Calculated properties

## SrRuO3/t-BaTiO3 (P4mm)/SrRuO3 (001) junction with SrO-terminated electrodes at zero bias (short circuit), 17 cation planes thick, ending in TiO2, cubic perovskite SrRuO3 strained to fit the film, abrupt single-domain model, with Zr in place of all the outermost cations at its top interface, polarized toward the top interface
RPBE on r2SCAN+rVV10 geometries results
remark: not checked against measurements
change in conduction band offset at the top electrode relative to the stoichiometric interface: 0.22 eV

## orthorhombic (Pca2_1) Hf0.5Zr0.5O2(001) ferroelectric capacitor with Ti-terminated TiN(111) electrodes at zero bias, thickness 8 cation planes, ordered alloy, NaCl-type TiN strained to the film, abrupt single-domain model, cubic fluorite as the polarization reference, top interface with 1/2 additional F per outermost cation, polarization down (away from the top)
PBEsol on r2SCAN+rVV10 geometries results
remark: not checked against measurements; the reference film became distorted at an interface
change in conduction band offset at the top electrode relative to the stoichiometric interface: -0.24 eV

## polar Pca2_1 Hf0.5Zr0.5O2(111) slab between the (0001) faces of two ruthenium electrodes shorted together, 6 cation planes thick, ordered alloy, hcp Ru strained to fit the film, abrupt single-domain model, polarization counted from cubic fluorite, with 1/2 O added and 1/2 H added for each outermost cation at its top interface, polarized away from the top interface
LDA on r2SCAN+rVV10 geometries results
remark: not checked against measurements
change in conduction band offset at the top electrode relative to the stoichiometric interface: 0.44 eV

## polar Pca2_1 Hf0.5Zr0.5O2(001) slab between the (110) faces of two tungsten electrodes shorted together, 8 cation planes thick, ordered alloy, bcc W strained to fit the film, abrupt single-domain model, polarization counted from cubic fluorite, with Ti in place of all the outermost cations at its top interface, polarized away from the top interface
PBEsol on r2SCAN+rVV10 geometries results
remark: not checked against measurements
change in conduction band offset at the top electrode relative to the stoichiometric interface: 0.17 eV

## polar Pca2_1 Hf0.5Zr0.5O2(001) slab between the (110) faces of two molybdenum electrodes shorted together, bcc Mo strained to fit an ordered-alloy film of 8 cation layers, sharp interfaces, single domain, P defined relative to cubic fluorite, top-electrode interface with 100% La substitution in the outermost cation layer and 1/2 O removed per substituent, poled away from the top electrode
RPBE on r2SCAN+rVV10 geometries results
remark: not checked against measurements
change in conduction band offset at the top electrode relative to the stoichiometric interface: 0.60 eV

## wurtzite Al0.67Sc0.33N(0001) thin-film capacitor with its top and bottom Pt(111) electrodes shorted together, 8 cation planes thick, ordered alloy with zigzag chains of the rarer cation, fcc Pt strained to fit the film, abrupt single-domain model, with 1/3 N removed for each outermost cation at its top interface, polarized away from the top interface
TASK on r2SCAN+rVV10 geometries results
remark: not checked against measurements
change in conduction band offset at the top electrode relative to the stoichiometric interface: -0.30 eV